With r²SCAN+rVV10, we obtain for a surface Ga atom (bonded to 3 O, and to C of the adsorbate; 0.1 Å above the adsorbate-free surface's top heavy atom) beside reacted ZnEt2 (split into C2H5Zn (on Ga and O) and C2H5 (on Ga)) on pristine β-Ga2O3(010) (coverage 0.73 × 10¹⁴ cm⁻²) (remark: the surface is metastable, as it has a lower form; other products may be lower) a shortest bond length Ga-O of 1.86 Å, a longest bond length Ga-O of 1.90 Å and a bond length Ga-C (to the adsorbate) of 1.96 Å.